Within ωB97M-V//ωB97X-D3(BJ), gaseous Ti(C5Me5) (name: (pentamethylcyclopentadienyl)titanium) (remark: a ground state's spin is unsure) is found to have a Ti 4s contribution to the orbital from which the electron is removed in vertical ionisation of 80 %, a Ti 3d contribution to the orbital from which the electron is removed in vertical ionisation of 5 %, a portion of the vertically ionised orbital falling outside the shells occupied in the free atoms of 10 % and a r_rms of the orbital vacated on vertical ionisation of 2.0 Å.